Calculated properties

- LaMgIr<sub>4</sub> (space group F-43m, No. 216): DFT-r2SCAN (remark: elastically unstable) density 14.4 g/cm^3
- KTP-type RbSnO(AsO<sub>4</sub>): r²SCAN + spin-orbit coupling valence-band spin splitting 0.00 meV, conduction-band spin splitting Δ<sub>c</sub> 0.00 meV